third intermediate in the aqueous cleavage of the Si-N bond of Si(NH2)F2-N(SiH3)2 (a cluster model of silicon nitride) by OH⁻, 3 further explicit waters, etchant at 1 mol/L, associative path; at this point: adduct by B3LYP-D4/C-PCM => Si-N bond distance (bond to the leaving group) 1.857 angstrom
second intermediate in the H3PO4-assisted hydrolysis of the Si–N bond of Si(OH)3-NH2 (silicon nitride cluster model) in aqueous solution, 3 further explicit waters, etchant at 1 mol/L, associative path; at this point: adduct by B3LYP-D4/C-PCM => Si-N bond distance (bond to the leaving group) 1.984 angstrom
first TS of Si-N bond scission by the HF2⁻ ion in aqueous solution (SiF3-NHSiH3 cluster model of silicon nitride), 3 further explicit waters, etchant at 1 mol/L, associative path; at this point: Si-F forms by B3LYP-D4/C-PCM (remark: the vibrations don't confirm a saddle) => Si-N bond distance (bond to the leaving group) 1.662 angstrom, absolute value of the imaginary frequency 27 cm⁻¹, r(Si–F, forming) 3.114 angstrom, attack angle relative to the bond to the leaving group 65 degrees
reactant complex of the gas-phase reaction Si(CH3)3(NHSi(CH3)3) + Si(OH)3(Si(OH)3) → Si(CH3)3(Si(OH)3) + Si(CH3)3(NHSi(OH)3), singlet; second reactant: a molecular model of an oxygen vacancy, which is an Si-Si bond; surface modeled: silica by ωB97X-D3(BJ) => Si–N distance (bond formed in the reaction) 4.01 angstrom, Mayer bond order (MBO) of the Si–N bond created during the reaction 0.00
first saddle point on the pathway for aqueous-phase Si–N cleavage by H3PO4 in a Si(NH2)3–NHSiF3 cluster representing silicon nitride, 3 further explicit waters, etchant at 1 mol/L, associative path; at this point: Si-O forms by B3LYP-D4/C-PCM => Si-N bond distance (bond to the leaving group) 1.736 angstrom, absolute value of the imaginary frequency 91 cm⁻¹, r(Si–O, forming) 2.368 angstrom, attack angle relative to the bond to the leaving group 79 degrees
second intermediate (IM2) in Si-N bond cleavage by NH3(aq) in silicon nitride modeled as the cluster Si(NHSiH3)2F-NHSiH3, 3 further explicit waters, etchant at 1 mol/L, associative path; at this point: adduct by B3LYP-D4/C-PCM => Si-N bond distance (bond to the leaving group) 2.025 angstrom, internuclear separation R(Si–O) of the new bond 1.673 angstrom, bond angle between the newly attached and departing groups 85 degrees
intermediate in the aqueous cleavage of the Si-N bond of Si(OH)3-NHSi(OH)3 (a cluster model of silicon nitride) by HF with H3O⁺, 3 further explicit waters, etchant at 1 mol/L, its parts already together, associative path; at this point: adduct by B3LYP-D4/C-PCM => Si-N bond distance (bond to the leaving group) 1.995 angstrom, internuclear separation R(Si–F) of the new bond 1.688 angstrom, bond angle between the newly attached and departing groups 180 degrees
third intermediate in the aqueous cleavage of the Si-N bond of Si(NH2)2-NH in the ring Si(NH2)2NH(SiH2NH)3 (a cluster model of silicon nitride) by HF, 3 further explicit waters, etchant at 1 mol/L, associative path; at this point: adduct by B3LYP-D4/C-PCM => Si-N bond distance (bond to the leaving group) 2.102 angstrom, internuclear separation R(Si–F) of the new bond 1.717 angstrom, bond angle between the newly attached and departing groups 175 degrees
third saddle point on the path by which H3PO4 cleaves the Si–N bond of the silicon nitride model compound Si(NH2)2F-NHSiH3 in water, no further explicit waters, etchant at 1 mol/L, associative path; at this point: Si-N breaks by B3LYP-D4/C-PCM => Si-N bond distance (bond to the leaving group) 3.358 angstrom, absolute value of the imaginary frequency 97 cm⁻¹
second transition state in the aqueous cleavage of the Si-N bond of Si(NH2)2F-NHSiH3 (a cluster model of silicon nitride) by water, 6 further explicit waters, in pure water, associative path; at this point: H transfer by B3LYP-D4/C-PCM => Si-N bond distance (bond to the leaving group) 1.724 angstrom, absolute value of the imaginary frequency 587 cm⁻¹
first intermediate in the aqueous cleavage of the Si-N bond of Si(NHSiH3)3-NH2 (a cluster model of silicon nitride) by HF with H3PO4, 3 further explicit waters, etchant at 1 mol/L, its parts already together, associative path; at this point: adduct by B3LYP-D4/C-PCM => Si-N bond distance (bond to the leaving group) 2.078 angstrom, internuclear separation R(Si–O) of the new bond 1.813 angstrom, bond angle between the newly attached and departing groups 176 degrees
the first transition state in the aqueous cleavage of the Si-N bond of Si(OH)3-NH2 (a cluster model of silicon nitride) by water (helped by acetic acid), 3 further explicit waters, etchant at 1 mol/L, associative path; at this point: Si-O forms and H transfer by B3LYP-D4/C-PCM => Si-N bond distance (bond to the leaving group) 1.885 angstrom, absolute value of the imaginary frequency 128 cm⁻¹, r(Si–O, forming) 2.326 angstrom, attack angle relative to the bond to the leaving group 178 degrees